Simulation summary

In experiments on HfSiO4 (hafnon (zircon structure), I41/amd), the formation enthalpy is -2050.6 kJ/mol (298 K, drop solution calorimetry). Calculations on hafnium silicate (#4) with DFT-LDA (remark: doubtful: it includes the strain energy of another functional's geometry) yield an energy of formation of -3.35 eV per atom.
Calculations on Ga3AlAsSb3 (#156) with MACE-MPA-0 (machine-learned potential) yield an energy of formation of -0.19 eV per atom.
With GGA-PBEsol, we obtain for LaNaOS (P4/nmm) an energy of formation of -2.34 eV per atom.
Calculations on TaTiSi4 (#38) with DFT-LDA (remark: doubtful: it includes the strain energy of another functional's geometry) yield an energy of formation of -0.51 eV per atom.
With r²SCAN, we obtain for W4S5Se3 (P3m1) (remark: doubtful: it includes the strain energy of another functional's geometry) an energy of formation of -0.76 eV per atom.
Calculations on ordered Sc0.8Al0.2N (#166) with BLYP yield an energy of formation of -2.02 eV per atom.
With PBE+U, we obtain for Zn2InFeO5 (#194) an energy of formation of -1.80 eV per atom.
Calculations on Hg2Mn3O8 (C2/m) with WC yield an energy of formation of -1.57 eV per atom.
Calculations on HfZrN2 (C2/m) (C2/m order) with LAK (remark: doubtful: it includes the strain energy of another functional's geometry) yield an energy of formation of -1.82 eV per atom.
With r2SCAN+rVV10, we obtain for MgRuO3 (#148) (remark: doubtful: it includes the strain energy of another functional's geometry) an energy of formation of -1.91 eV per atom.
Calculations on LaMnCu5 (#62) with GGA-PBE yield an energy of formation of -0.06 eV per atom.
With r²SCAN, we obtain for Cs2SnBr3I3 (#160) an energy of formation of -1.39 eV per atom.
With GGA-PBEsol, we obtain for CaPtCdSn (#38) an energy of formation of -0.70 eV per atom.
When Zn2SiO4 (trigonal, R-3) is measured, the formation enthalpy is -1642 kJ/mol. With GGA-PBEsol, we obtain for cubic spinel zinc silicate an energy of formation of -2.01 eV per atom.
Calculations on MoVP2F2 (#187) with r2SCAN+rVV10 yield an energy of formation of -0.77 eV per atom.
Calculations on PdAgSn8 (C222) with TPSS (remark: doubtful: it includes the strain energy of another functional's geometry) yield an energy of formation of -0.16 eV per atom.